| crystal | case | functional | remark | result |
|---|---|---|---|---|
| β-Si3N4(0001), bare and reconstructed | one impact of a neutral 35 eV Ar atom, incidence angle 0° from the normal, aimed 0.1 Å from the highest Si, line passing an Si (0.6 Å below the top) at 0.10 Å and an N (at the top) at 1.66 Å, 0 K, depths below the host's topmost atom, negative if above | r2SCAN molecular dynamics | one trajectory, not a mean | nearest-neighbor distance of the projectile at t = 50.3 fs 2.78 Å; nearest-neighbor distance of the projectile at t = 70.6 fs 3.21 Å; nearest-neighbor distance of the projectile at t = 90.8 fs 3.24 Å; nearest-neighbor distance of the projectile at t = 110 fs 3.52 Å |
| clean (100) surface of silicon with buckled dimers in a p(2×2) arrangement | one impact of a neutral 25 eV F atom, θ_i = 0° from the normal, aim point 0.1 Å off the topmost Si, impact parameter b = 0.10 Å (top Si) and 1.82 Å (Si, 1.4 Å deep), T_slab = 0 K, depth = 0 at the topmost host atom, positive downward | r2SCAN molecular dynamics | the pseudopotentials make the closest collision's repulsion too low; one trajectory, not a mean | nearest-neighbor distance of the projectile at t = 39.8 fs 3.38 Å |
| uncovered W(110) substrate | one impact of a neutral 50 eV Ar atom, incidence angle 55° from the surface normal, impact parameters 1.26 and 1.01 Å to two top-layer W atoms, slab at 0 K, depth measured from the topmost host atom, positive inward | r2SCAN molecular dynamics | one trajectory, not a mean | nearest-neighbor distance of the projectile at t = 26.1 fs 2.41 Å; nearest-neighbor distance of the projectile at t = 30.4 fs 1.91 Å; nearest-neighbor distance of the projectile at t = 40.1 fs 1.85 Å; nearest-neighbor distance of the projectile at t = 46.3 fs 1.58 Å; nearest-neighbor distance of the projectile at t = 50.8 fs 1.80 Å; nearest-neighbor distance of the projectile at t = 65.3 fs 3.62 Å |
| a-Al2O3 with F (reconstructed) | one impact of a neutral 5 eV H atom, at normal incidence onto a 0 K slab, aimed 0.1 Å from the highest Al, flight line 0.84 Å from F (1.3 Å above the top) and 0.10 Å from Al (at the top), depth below the top host atom, heights above it negative | r2SCAN molecular dynamics | one trajectory, not a mean; a learned potential made the glass | nearest-neighbor distance of the projectile at t = 0.3 fs 2.84 Å; nearest-neighbor distance of the projectile at t = 2.3 fs 2.24 Å; nearest-neighbor distance of the projectile at t = 4.4 fs 1.68 Å; nearest-neighbor distance of the projectile at t = 6.5 fs 1.22 Å; nearest-neighbor distance of the projectile at t = 9.1 fs 1.06 Å; nearest-neighbor distance of the projectile at t = 11.4 fs 1.32 Å |
| α-cristobalite SiO2(101) with 4.9 single silanols per nm², after adding 4.9 HCl per nm² | one impact of a neutral 25 eV Ar atom, normal incidence, impact parameter 1.69 Å to H (0.7 Å above the top) and 1.79 Å to O (at the top), slab at 0 K, depths below the host's highest atom, negative above it | r2SCAN molecular dynamics | one trajectory, not a mean | nearest-neighbor distance of the projectile at t = 36.9 fs 2.07 Å; nearest-neighbor distance of the projectile at t = 43.1 fs 2.15 Å; nearest-neighbor distance of the projectile at t = 66.5 fs 1.64 Å; nearest-neighbor distance of the projectile at t = 147.5 fs 1.85 Å; nearest-neighbor distance of the projectile at t = 210.5 fs 2.58 Å; nearest-neighbor distance of the projectile at t = 277.7 fs 3.31 Å |
| bare Mo(110) | one impact of a neutral 25 eV Cl atom, incident along the normal, aimed at a point 0.1 Å from the highest Mo atom, on a line that passes 0.10 Å from Mo at the top and 1.47 Å from Mo 2.1 Å below the top, slab at 0 K, depths below the host's highest atom, negative above it | r2SCAN molecular dynamics | one trajectory, not a mean | nearest-neighbor distance of the projectile at t = 38.1 fs 3.35 Å |
| fluorinated m-HfO2(-111) (18.3 F/nm²) | one impact of a neutral 25 eV Xe atom, incidence along the surface normal, impact parameter 1.14 Å with respect to F at height 1.0 Å and 1.30 Å with respect to Hf at depth 0.5 Å, surface temperature 0 K, depth counted downward from the top host atom | r2SCAN molecular dynamics | one trajectory, not a mean | nearest-neighbor distance of the projectile at t = 66.1 fs 2.18 Å; nearest-neighbor distance of the projectile at t = 90.1 fs 2.55 Å; nearest-neighbor distance of the projectile at t = 165.1 fs 2.82 Å; nearest-neighbor distance of the projectile at t = 222.1 fs 2.80 Å; nearest-neighbor distance of the projectile at t = 249.1 fs 3.13 Å; nearest-neighbor distance of the projectile at t = 303.1 fs 3.87 Å |
| initially bare TiN(100), after adding 8.4 O per nm² | one impact of a neutral 25 eV Ar atom, incident along the normal, aimed at a point 0.1 Å from the highest Ti atom, on a line that passes 0.10 Å from Ti at the top and 1.90 Å from O 0.2 Å above the top, slab at 0 K, depths below the host's highest atom, negative above it | r2SCAN molecular dynamics | one trajectory, not a mean | nearest-neighbor distance of the projectile at t = 1.2 fs 4.26 Å; nearest-neighbor distance of the projectile at t = 7.1 fs 3.61 Å; nearest-neighbor distance of the projectile at t = 13 fs 2.96 Å; nearest-neighbor distance of the projectile at t = 18.9 fs 2.31 Å; nearest-neighbor distance of the projectile at t = 24.9 fs 1.72 Å; nearest-neighbor distance of the projectile at t = 28.7 fs 1.53 Å |